First-principles data

1. zinc-blende CuCl [F-43m], (110) surface, 11.5 Å film: PBE (remark: doubtful: the cells may differ in a second way, such as a distortion that only some of them made, so their differences needn't come from the stated change) average nearest-neighbour interatomic distance 2.257 Å, separation of the film's two opposite outermost atomic planes 11.02 Å, smallest interatomic separation 2.231 Å